First-principles data

With AM05+SOC, we obtain for SnGe2C2 (Imm2, no. 44) (remark: doubtful: it includes the strain energy of another functional's geometry) a formation energy per atom of 1.10 eV per atom.
With SCAN+rVV10, we obtain for Zr4MgSiC2 (P-6m2, no. 187) (remark: doubtful: it includes the strain energy of another functional's geometry) a formation energy per atom of -0.71 eV per atom.
Calculations on CaF2-type NiSi2 with GAM yield a formation energy per atom of -0.51 eV per atom. Experimentally, it has a formation enthalpy of -86.5 kJ/mol (298 K).
Calculations on Ti6CSb (R-3, no. 148) with optB88-vdW yield a formation energy per atom of -0.42 eV per atom.
With DFT (PBEsol), we obtain for RbGdIn2I6 (R3) a formation energy per atom of -1.20 eV per atom.
With WC, we obtain for TaNbAs2O10 (Amm2) a formation energy per atom of -1.86 eV per atom.
Calculations on RuCu7 (Fm-3m) with PET-OMat-S (machine-learned potential) yield a formation energy per atom of 0.15 eV per atom.
With DFT (PBEsol), we obtain for Mg7Sb (P-6m2, no. 187) a formation energy per atom of -0.08 eV per atom.
Calculations on Na2LiSb (F-43m, no. 216) with MACE-MPA-0 (machine-learned potential) yield a formation energy per atom of -0.47 eV per atom.
With DFT (r2SCAN), we obtain for In4NP2As (Pm, no. 6) a formation energy per atom of -0.20 eV per atom.
Calculations on Sr2Cu2CdO2S2 (I4/mmm, no. 139) with DFT (r2SCAN) yield a formation energy per atom of -1.50 eV per atom.
With SevenNet-l3i5 (machine-learned potential), we obtain for W3Cr (Cmmm, no. 65) a formation energy per atom of -0.02 eV per atom.
With WC, we obtain for chalcopyrite MgSiP2 a formation energy per atom of -0.43 eV per atom.
With DFT (PBEsol), we obtain for CsNiH (Cmcm, no. 63) a formation energy per atom of 0.07 eV per atom.
With MACE-MPA-0 (machine-learned potential), we obtain for Sr2Pb2Ge2Sb3As (Cm, no. 8) a formation energy per atom of -0.34 eV per atom.
With hybrid DFT (HSE06), we obtain for ZrTi2GeO8 (I-4) (remark: doubtful: two programs disagree under PBEsol) a formation energy per atom of -2.83 eV per atom.
With r2SCAN+SOC, we obtain for CuHg2AlTe4 (I-42m, no. 121) a formation energy per atom of -0.32 eV per atom.
With DFT (r2SCAN), we obtain for Zr3P2O3 (Cmcm, no. 63) a formation energy per atom of -2.30 eV per atom.
With DFT (PBEsol), we obtain for full-Heusler MnRh2Sb (Fm-3m) a formation energy per atom of -0.26 eV per atom.
With BLYP, we obtain for LuIr2Al3 (P6/mmm, no. 191) (remark: doubtful: it includes the strain energy of another functional's geometry) a formation energy per atom of -0.84 eV per atom.
With DFT-LDA, we obtain for ZrPt7 (Fm-3m, no. 225) a formation energy per atom of -0.51 eV per atom.
With N12, we obtain for SC16 GaAs (Pa-3) a formation energy per atom of -0.19 eV per atom. Experimentally, GaAs (F-43m) has a formation enthalpy of -17 kcal/mol (298 K).
Calculations on Cu3PS4 (I-42m, no. 121) with PET-OMAD-S (machine-learned potential) yield a formation energy per atom of -0.33 eV per atom.
With DFT (PBEsol), we obtain for Ga2AlN2Sb (P3m1) a formation energy per atom of -0.49 eV per atom.
Calculations on In2Ga2N3Sb (Amm2, no. 38) with hybrid DFT (HSE06) yield a formation energy per atom of 0.20 eV per atom.
Calculations on TaAuCu (P-6m2, no. 187) with MACE-MPA-0 (machine-learned potential) yield a formation energy per atom of -0.02 eV per atom.
With r2SCAN+D3(BJ)-ATM+SOC, we obtain for Ti4CuInN2 (P-6m2) a formation energy per atom of -1.13 eV per atom.
With DFT (PBEsol), we obtain for Nb2AuB2 (Cmmm, no. 65) a formation energy per atom of -0.61 eV per atom.
With PET-MAD-S 1.6 (machine-learned potential), we obtain for CaSc2In3 (P4/mmm, no. 123) a formation energy per atom of -0.54 eV per atom.
With DFT-LDA, we obtain for NaRuF6 (R-3, no. 148) (remark: doubtful: it includes the strain energy of another functional's geometry) a formation energy per atom of -2.24 eV per atom.
With DFT (r2SCAN), we obtain for TiTaAgC (R3m, no. 160) a formation energy per atom of -0.45 eV per atom.
With DFT (PBEsol), we obtain for Mn2P (I4/mcm) a formation energy per atom of -0.42 eV per atom.